According to r²SCAN+rVV10, Ge2TeSe (R-3m) has an enthalpy of formation of -0.08 eV per atom.
At the r2SCAN level, Ba4Hf3O10 (I4/mmm) shows an enthalpy of formation of -3.56 eV per atom.